First-principles data

| crystal | symmetry | case | functional | remark | result |
|---|---|---|---|---|---|
| amorphous Si₃N₄ with 4.3×10¹⁴ cm⁻² NH₂ and 4.3×10¹⁴ cm⁻² NH | - | reaction N-H* + MoO2Cl2 → N-MoO2Cl* + HCl at a full inhibitor layer of acetic acid (bound by AcOH + NH2* → C2H3O2* + NH3; 4.3 per nm²), 1.16 nm² supercell, gas pressure 10 Pa | transition-state theory on HSE06-D3(BJ)//r2SCAN+rVV10 | not checked against measurements; its edge-sharing tetrahedra may be unusually reactive; one patch of a glass that a learned potential made; the slab has a lower form; with estimated vibrations | log10 of the net turnover frequency in s⁻¹ at 250 °C, neglecting competing reactions -3.5; log10 of the net turnover frequency in s⁻¹ at 400 °C, neglecting competing reactions -2.8; log10 of the net turnover frequency in s⁻¹ at 550 °C, neglecting competing reactions -2.3 |
| amorphous In-Ga-Zn oxide (In:Ga:Zn = 4:2:3) | - | Ga atom (bonded to 4 O; 3.45 Å from the defect) at an O vacancy (charge 0; the missing O was bonded to 1 In, 1 Ga and 1 Zn; nearest metals Ga at 1.5 Å, Zn at 1.6 Å, In at 2.1 Å, In at 3.2 Å and In at 3.4 Å) | DFT (r2SCAN) | such values missed their lab check; a learned potential made the glass; the sign means little, as η is near 1 | C_Q (e²qQ/h) of ⁷¹Ga -9.0 MHz; asymmetry ηQ of the quadrupole coupling tensor 0.95 |
| Lu/Ta co-substituted Pca2₁ Hf₀.₅Zr₀.₅O₂ (Lu on 12.5% of cation sites, Ta on 12.5% of cation sites) | - | unstressed, one Hf₁₂Zr₁₂Lu₄Ta₄O₆₄ special quasi-random structure, single-domain, long axis labelled 1, positive 3 along the polarization relative to the fluorite parent phase | DFT (PBEsol) | not checked against measurements | C11 357 GPa; C22 375 GPa; C33 361 GPa; C23 125 GPa; C13 109 GPa; C12 141 GPa |
| AsGa | F4̄3m | ordered Zn-for-Ga substitution (1 per 8 Ga sites), charge-neutral Ga₇ZnAs₈ cell with F4̄3m symmetry, sheared on the (111) plane in the [112̄] direction, remaining stresses relaxed to zero | DFT (r2SCAN) | - | interatomic distance of the most elongated Zn-As neighbor pair at 17.5% applied shear strain 2.458 angstrom; interatomic distance of the most elongated Zn-As neighbor pair at 21% applied shear strain 2.470 angstrom; interatomic distance of the most elongated Zn-As neighbor pair at 24.5% applied shear strain 2.484 angstrom; interatomic distance of the most elongated Zn-As neighbor pair at 28% applied shear strain 2.500 angstrom; interatomic distance of the most elongated Zn-As neighbor pair at 31.5% applied shear strain 2.520 angstrom; interatomic distance of the most elongated Zn-As neighbor pair at 35% applied shear strain 2.543 angstrom |
| initially clean AlN(101̄0) with 2.2 adsorbed HF molecules per nm² | - | 0.93 nm^2 surface supercell | r2SCAN+rVV10 | - | N_broken (back bonds, per cell) 0.0 |
| amorphous SiO₂ surface with an OH density of 4.1 nm⁻² | - | reaction O-H* + GeCl4 → O-GeCl3* + HCl, 1.45 nm² supercell, gas pressure 10 Pa | transition-state theory on ωB97M-V//r2SCAN+rVV10 | not checked against measurements; one patch of a glass that a learned potential made; the slab has a lower form | Ea for desorption of the gaseous product (Arrhenius, 250 °C) 0.24 eV; log10 k in s⁻¹ for the product desorption step at 250 °C 13.0 |
| F⁺ fragment ion production via e⁻ + WF₅(SH) → WF₄(SH) + F⁺ + 2e⁻ in the gas phase | - | - | r2SCAN-D4//ωB97X-D3(BJ) | not checked against measurements | reaction threshold energy from thermochemistry at 0 K 22.04 eV |
| gas-phase dissociative electron attachment e⁻ + Ta(O)Me → TaMe + O⁻ | - | - | B2GP-PLYP-D3(BJ)//ωB97X-D3(BJ) | not checked against measurements | reaction threshold energy from thermochemistry at 0 K 6.75 eV |
| a-In-Ga-O (cation ratio In:Ga = 1:5) | - | O vacancy (charge +1; the missing O was bonded to 3 Ga; nearest metals Ga at 1.8 Å, Ga at 1.8 Å, Ga at 2.1 Å, Ga at 3.6 Å and Ga at 3.7 Å) | DFT (r2SCAN) | not checked against measurements; a learned potential made the glass; this form is never the stable one in HSE06 | rms EPR linewidth ΔB_rms (whole pattern, In, Ga and H hyperfine structure) 99.2 mT; rms EPR linewidth ΔB_rms (whole pattern, In, Ga and H hyperfine structure, top-contributing nucleus left out) 13.0 mT; fractional spin participation ratio in a supercell of approximately 180 atoms 0.034 |
| BaMg₂Sn₂ | P4/nmm | r²SCAN geometry | hybrid DFT (HSE06) | - | G/A (ballistic) across (001) 0.0279 ×10¹⁵ S/m²; G/A (ballistic) across (100) 0.193 ×10¹⁵ S/m²; G/A (ballistic) across (110) 0.183 ×10¹⁵ S/m²; G/A (ballistic) across (101) 0.189 ×10¹⁵ S/m²; G/A (ballistic) across (111) 0.181 ×10¹⁵ S/m² |
| Pt₂Si | I4/mmm | (111) single crystal, in-plane transport perpendicular to [11̄0], fully diffuse surface scattering (p = 0) | r2SCAN + a Boltzmann size-effect model | not checked against measurements; its bulk resistivity comes from a calculation that missed its lab check | resistivity of a 5 nm wide square wire at 295 K 19.7 μΩ·cm; resistivity of a 10 nm wide square wire at 295 K 12.2 μΩ·cm; resistivity of a 20 nm wide square wire at 295 K 8.11 μΩ·cm |
| pristine TiN(100) | - | reaction [C5H7O2]* + Ru(PhEt)(Et-chd) → [C5H7O2]Ru(PhEt)* + Et-chd (Ru(PhEt)(Et-chd) = (1-ethyl-1,4-cyclohexadiene)(ethylbenzene)ruthenium) at a full inhibitor layer of acetylacetone (enol) (bound by Hacac → C5H7O2* + ½ H2; 3.4 per nm²), less one molecule per cell,, 1.78 nm² supercell, gas pressure 10 Pa | transition-state theory on r2SCAN+rVV10 | not checked against measurements; a higher saddle may lie on the way; from a constrained structure, not a true saddle; its electronic state is in doubt; with estimated vibrations | Arrhenius activation energy of the surface reaction starting from the adsorbed state at 250 °C 2.26 eV; log10 A (s⁻¹), reaction from the adsorbed state, 250 °C 13.9; log10 of the rate constant from the adsorbed state in s⁻¹ at 250 °C -7.9 |
| gaseous NbO2Cl | - | name: chlorodioxoniobium | ωB97M-V//ωB97X-D3(BJ) | - | Nb 4d weight in the excess-electron MO of the relaxed anion 54 %; Nb 5s weight in the excess-electron MO of the relaxed anion 29 %; O 2p weight in the excess-electron MO of the relaxed anion 10 %; proportion of the added electron's orbital lying outside the occupied shells of the free atoms at the optimized anion geometry 7 %; rms radius of the anion orbital holding the extra electron after geometry relaxation 1.6 angstrom |
| diamond cubic Si | Fd-3m | interstitial F next to interstitial O, charge 0, spin 1/2, about Cs symmetry, nucleus: F with 1 Si at 1.63 Å, part of the defect, 2.4 Å from the atom with the most spin | r2SCAN on HSE06 geometries | this charge is never the stable one; in a test radical the isotropic part was over 25% off the all-electron value | a_iso(¹⁹F) 250 MHz; ¹⁹F dipolar hyperfine coupling T (A∥ = A_iso + 2T) 30.5 MHz |
| amorphous In-Ga-Zn oxide (In:Ga:Zn = 3:1:1) | - | O atom (neighbours Ga at 1.87 Å (which has 3 O), In at 2.07 Å (4 O), In at 2.17 Å (5 O); 2.15 Å from the defect) at an O vacancy (charge +1; the missing O was bonded to 2 In and 1 Ga; nearest metals Ga at 1.9 Å, In at 2.2 Å, In at 2.6 Å, In at 3.5 Å and In at 3.7 Å) | DFT (r2SCAN) | not checked against measurements; a learned potential made the glass; it may ionize in a larger cell; this form is never the stable one in HSE06 | ¹⁷O isotropic hfcc -112 MHz; ¹⁷O HFC tensor principal value of least magnitude -106 MHz; ¹⁷O HFC tensor principal value of intermediate magnitude -106 MHz; ¹⁷O HFC tensor principal value of greatest magnitude -123 MHz |
| reaction Al(acac)(CH3)* → Al(acac)* + CH3* on Rh(111) | - | acac: acetylacetonate | harmonic transition-state theory on r2SCAN+rVV10//rev-vdW-DF2 | the same calculation in rev-vdW-DF2 missed its lab check on barriers; the slab's lower magnetic state isn't used | log10 kf(200 °C) in s⁻¹ 5.0; log10 kf(300 °C) in s⁻¹ 6.3; log10 kf(400 °C) in s⁻¹ 7.2; log10 of the reverse reaction rate per site in s⁻¹ at unit coverages and 300 °C 9.0 |